Calculated properties

ZrTa2Zn in P4/nmm by DFT-r2SCAN → E_form -0.15 eV/atom
LaMnHfO₅ in P2₁ by r2SCAN+U → E_form -3.29 eV/atom
Ba₃CS in C2/m by DFT-r2SCAN → E_form -0.88 eV/atom
Mn₂Ir₃Al₃ in P4/mmm by DFT-r2SCAN → E_form -0.78 eV/atom